* LiCo6P4 [P-6m2, hexagonal]: SCAN (remark: doubtful: it includes the strain energy of another functional's geometry) formation energy from the elements -0.6 eV/atom
* AlBP2 [P-6m2]: r2SCAN+rVV10 (remark: doubtful: it includes the strain energy of another functional's geometry) formation energy from the elements 0.4 eV/atom
* Si8C3Ge5 [Pm, monoclinic], 8 GPa: DFT (PBEsol) DOS within ~0.4 eV of E_F 0.174 states/eV per atom
* HfVO4 [P4/mmm], at 12 GPa: DFT (PBEsol) mean atomic volume 9 Å³/atom
* Ti3Fe3Sn2 [P-6m2, hexagonal], same cell size and shape as Mn3Fe3Sn2: DFT (PBEsol) DOS within ~0.2 eV of E_F 1.183 states/eV per atom, spin polarization P close to the Fermi level -8.90 %, highest spin magnetic moment among all atomic sites 1.201 μ_B
* Ru3RhCo2Al6 [Cmmm, orthorhombic], -0.8% isotropic strain within the (001) plane: r2SCAN meta-GGA unit-cell parameter a 5.796 Å, cell length b 17.37 Å, lattice constant c 2.980 Å, density 7.591 g/cc, average nearest-neighbour interatomic distance 2.514 Å, minimum first-shell coordination distance d_min of Co 2.496 Å
* zincblende aluminium phosphide: r2SCAN meta-GGA Poisson's ratio from the Hill-averaged bulk and shear moduli 0.260, empirically predicted hardness H_V 7.854 GPa, longitudinal sound velocity v_l (polycrystalline) 8.261 km s⁻¹, v_t (polycrystal) 4.706 km s⁻¹, elastic-constant Debye temperature T_D 569.1 K [observed: Knoop hardness 500 kgf/mm² (zincblende), Debye temperature 687 K (300 K)]
* TaW3Si3Ge [Pmm2], -2.4% biaxial strain in the (100) plane, other dimensions held: DFT (PBEsol) DOS within ~0.2 eV of E_F 0.502 states/eV per atom, strain energy 28.77 meV per atom, direction-averaged in-plane stress σ_ip (positive for tension) -13.21 GPa
* KLaHfO4 [P4/nmm, tetragonal]: DFT (PBEsol) Hill shear modulus 43.99 GPa, Young's modulus (Voigt–Reuss–Hill average) 114.2 GPa, C11 178.7 GPa, C12 33.01 GPa, C13 74.68 GPa
* Fe4CoNi [Amm2, orthorhombic]: DFT (PBEsol) (remark: doubtful: it includes the strain energy of another functional's geometry) formation energy from the elements 0.0 eV/atom
* V12AlSn3 [Pmmm, orthorhombic], 5 GPa: PET-OMat-S (machine-learned potential) mean atomic volume 14 Å³/atom
* WHfTe4, sheet: HSE06 hybrid DFT (remark: doubtful: the gap is so narrow that the bands may be crossed or inverted) calculated E_gap 0.1 eV